Calculated properties

r2SCAN run on Ga2GeS (1 1 3) surface [P-4m2, #115] finished: surface energy = 0.69 J/m2